Simulation summary

HfO2 in P42/nmc, neutral Hf vacancy, 24-atom cell, Hf-rich by PBEsol -> ΔEf 16.76 eV
AlB3N4 in Pm, neutral Al vacancy, 32-atom cell, from the pure elements by LDA (remark: doubtful: it includes the strain energy of another functional's geometry) -> ΔEf 5.36 eV
TiSi5C6 in P3m1, neutral Si-on-C antisite (site 3 of 6), 48-atom cell, from the pure elements by PET-OMat-S (machine-learned potential) -> ΔEf 1.04 eV
monoclinic tungsten molybdenum nitride W3Mo5N8 in No. 8, neutral W_Mo defect (site 3 of 3), 32-atom supercell, elemental reference states by LDA (remark: doubtful: it includes the strain energy of another functional's geometry) -> ΔEf 0.43 eV
WMoO6 in Pm, neutral W-on-Mo antisite, 32-atom cell, from the pure elements by rev-vdW-DF2 -> ΔEf -0.50 eV
rhombohedral cobalt nickel silicide CoNiSi4 in No. 166, neutral Si_Co defect, 24-atom supercell, elemental reference states by LAK (remark: doubtful: it includes the strain energy of another functional's geometry) -> ΔEf 3.64 eV
trigonal Sn2Si4C3Ge3 in No. 156, neutral Va_Sn defect (4-fold site), 36-atom supercell, elemental reference states by PET-OMat-S (machine-learned potential) -> ΔEf 4.22 eV
CdLu2S4 thiospinel, neutral Cd_S defect, 28-atom supercell, elemental reference states by PET-OMat-S (machine-learned potential) -> ΔEf 4.38 eV
NbPtSSe3 in P3m1, neutral Nb vacancy, 24-atom cell, from the pure elements by PBE+D3(BJ) -> ΔEf 3.64 eV
trigonal MnSc2GeTe5 in No. 156, neutral Va_Te defect (site 3 of 5), 36-atom supercell, elemental reference states by rev-vdW-DF2 -> ΔEf 3.21 eV
Fe6PtAu in P4/mmm, neutral Fe vacancy (next to 8 Fe and 4 Pt), 32-atom cell, from the pure elements by PBEsol -> ΔEf 1.75 eV
Ti4GeSi7 in C2, neutral Ge-on-Ti antisite (site 1 of 3), 24-atom cell, from the pure elements by PBEsol -> ΔEf 4.33 eV
cubic Si4C3Ge in No. 215, neutral Va_C defect, 64-atom supercell, elemental reference states by PBE -> ΔEf -0.38 eV
Mn2NiO3 in P-3m1, neutral O interstitial, 48-atom cell, from the pure elements by PBE (remark: doubtful) -> ΔEf 0.14 eV
A15 IrNb3, neutral Va_Ir defect, in the iridium-rich limit, using a cell of 32 atoms by PBEsol -> ΔEf 5.26 eV
LaTeCl in Pnma, neutral La vacancy, 24-atom cell, from the pure elements by PBEsol -> ΔEf 6.80 eV
B27 TiSi, neutral Ti_Si defect, in the titanium-rich limit, using a cell of 32 atoms by r²SCAN -> ΔEf 1.26 eV
Ge3Si3C2 in R3m, neutral Si-on-Ge antisite (next to 4 Si), 32-atom cell, from the pure elements by PBEsol -> ΔEf -0.21 eV
monoclinic GeSi2N4 in No. 6, neutral Va_N defect (site 3 of 8), 28-atom supercell, elemental reference states by PBE (remark: doubtful: it includes the strain energy of another functional's geometry) -> ΔEf 5.15 eV
LaRh3B2 in P6/mmm, neutral La vacancy, 36-atom cell, from the pure elements by revPBE (remark: doubtful: it includes the strain energy of another functional's geometry) -> ΔEf 2.14 eV
CaH4CdO4, neutral Va_H defect (site 1 of 2) in a sheet, 20-atom supercell, elemental reference states by PET-OMat-S (machine-learned potential) -> ΔEf 3.09 eV
orthorhombic aluminum antimonide AlSb in No. 36, neutral Va_Sb defect, (11-20) biaxial strain ε = +1.2%, 32-atom cell, Al-rich limit by PET-OMat-S (machine-learned potential) -> ΔEf 3.05 eV
SnSi5Ge6 in Pm, neutral Ge vacancy (site 5 of 6), 24-atom cell, from the pure elements by PBE -> ΔEf 3.22 eV
rhombohedral Sb, neutral Va_Sb defect, 32-atom supercell, elemental reference states by PBE+D3(BJ) (remark: doubtful: it includes the strain energy of another functional's geometry) -> ΔEf 1.61 eV; vs observed: Sb (rhombohedral, R-3m): vacancy formation energy = 1.4 eV
In3GaP4 in P1, neutral P vacancy (site 2 of 4), 32-atom cell, from the pure elements by PBEsol -> ΔEf 2.39 eV
orthorhombic zirconium oxide ZrO2 in No. 68, neutral Va_O defect, (110) biaxial strain ε = +2%, 24-atom cell, Zr-rich limit by SevenNet-l3i5 (machine-learned potential) -> ΔEf 1.05 eV
tetragonal CuLaOS in No. 129, neutral H_i defect, 32-atom supercell, elemental reference states by PBEsol -> ΔEf 2.19 eV
hexagonal SiO2 in No. 182, neutral Va_O defect (site 2 of 2), in the oxygen-rich limit, using a cell of 36 atoms by PBEsol (remark: doubtful: the cell's symmetry or starting geometry may have kept it from a lower structure) -> ΔEf 5.41 eV
L12 Ni3Co, neutral H_i defect, in the nickel-rich limit, using a cell of 32 atoms by PBEsol -> ΔEf -0.03 eV
tetragonal WSi2 in No. 139, neutral C_i defect, in the tungsten-rich limit, using a cell of 27 atoms by LDA -> ΔEf 4.56 eV
Au in Fm-3m, neutral Au vacancy, 27-atom cell, from the pure elements by PBEsol -> ΔEf 0.47 eV; vs observed: Au (Fm-3m): vacancy formation energy = 0.95 eV (monovacancy)
β-NaFeO2-type MgSiN2, neutral Mg_i defect, 32-atom supercell, elemental reference states by PBE -> ΔEf 7.42 eV